First-principles data

compound, space group, method, remark, result
SrGe3Si, I4mm, PET-MAD-S 1.6 (machine-learned potential), without LO-TO splitting, highest zone-center phonon frequency 273 cm-1
NaBe4As3, P4/mmm, MACE-MPA-0+D3(BJ) (machine-learned potential), -, formation energy -0.16 eV/atom
MgRb2I4, I4/mmm, HSE06, -, theoretical band gap 3.53 eV
PbAlFe2Mn4, I4/mmm, PBEsol+SOC, -, "density of states within about 0.4 eV of the Fermi level 0.981 states/eV per atom; largest spin moment on one atom 2.200 μB; largest orbital moment on one atom, in size 0.051 μB; energy of mixing from Mn2FePb and Mn2FeAl in the P4/mmm structure 65.03 meV/atom"